DFT results

Formula	System	Method	Remark	Result
InGaZnO₄ (amorphous, quench rate = 270 K/ps)	In atom (bonded to 5 O at 2.02 to 2.24 Å), defect-free, melt-quenched sample 2	LAK on r²SCAN geometries	such values missed their lab check, which had only other elements; a learned potential made the glass	¹¹⁵In NQCC (C_Q) 137 MHz
amorphous multicomponent oxide with In, Ga and Zn cations in a mole ratio of 5:1:3	In atom (bonded to 6 O; 3.89 Å from the defect) at an O vacancy (charge +2; the missing O was bonded to 1 In, 1 Ga and 2 Zn; nearest metals Zn at 2.0 Å, Zn at 2.3 Å, In at 2.6 Å, Ga at 2.9 Å and Ga at 3.2 Å)	LAK on r²SCAN geometries	such values missed their lab check, which had only other elements; a learned potential made the glass; includes a lasting rearrangement of the glass	¹¹⁵In NQCC (C_Q) -143 MHz
amorphous multicomponent oxide with In, Ga and Zn cations in a mole ratio of 3:1:2	In atom (bonded to 5 O; to 6 O without the defect; 3.79 Å from the defect) at an O vacancy holding two H (charge +2; as one H on metal and a hydroxyl; the missing O was bonded to 1 In, 1 Ga and 2 Zn; nearest metals Zn at 1.7 Å, Ga at 2.0 Å, Zn at 2.1 Å, In at 3.0 Å and Ga at 3.4 Å)	HSE06 on r²SCAN geometries	such values missed their lab check, which had only other elements; a learned potential made the glass; includes a lasting rearrangement of the glass; the sign means little, as η is near 1	¹¹⁵In NQCC (C_Q) 206 MHz
glassy In₂O₃	In atom (bonded to 5 O at 2.06 to 2.31 Å), defect-free, melt-quenched sample 4	r2SCAN	such values missed their lab check, which had only other elements; a learned potential made the glass	¹¹⁵In NQCC (C_Q) -176 MHz; quadrupole asymmetry parameter η 0.83